First-principles data

According to DFT-PBEsol, monoclinic Sc3CrN4 (scandium chromium nitride) [P2/c] (remark: not the ground state) has an E_f of -1.70 eV/atom. According to r²SCAN+D3(BJ), monoclinic HfZrSe2Te2 [Cm] has an E_f of -1.29 eV/atom.